Computed values

We ran BEEF-vdW on V2MnNi3Ga2 (Pn-3m) and found that its N(E) within ~0.4 eV of E_F is 0.932 states/eV per atom.

We ran r²SCAN+rVV10 on a neutral vacant titanium site (Va_Ti) (site 3 of 3) in MgTi5 (P-6m2) (24-atom supercell) and found that its N(E) within ~0.4 eV of E_F is 1.129 states/eV per atom.